Computed values

PET-MAD-S 1.6 (machine-learned potential) predicts that chalcopyrite CuInS2 [I-42d] (-3% biaxial strain in the (100) plane) has a strain-induced change in total energy of 7.233 meV atom⁻¹ and a mean biaxial stress (tension positive) of -1.911 GPa.